DFT results

* fluorinated monoclinic HfO2(001), with 7.6 bridging F per nm², recoil ejection of Hf from the surface, kick along the outward normal to the Hf atom, which has 4 Hf-O and 2 Hf-F bonds to the surface and lies 1.13 Å below the highest atom, 1.06 nm² cell at 0 K, one trajectory after a recoil of 17.35 eV: r2SCAN molecular dynamics (remark: may be off, as the trajectory didn't conserve energy well) magnetic moment within the Hf's atomic spheres (at 138.08 fs) 0.00 μB, magnetic moment within the Hf's atomic spheres (at 181.38 fs) 0.00 μB, magnetic moment within the Hf's atomic spheres (at 225.27 fs) 0.00 μB, magnetic moment within the Hf's atomic spheres (at 278.78 fs) 0.00 μB, magnetic moment within the Hf's atomic spheres (at 330.17 fs) 0.00 μB, magnetic moment within the Hf's atomic spheres (at 371.67 fs) 0.00 μB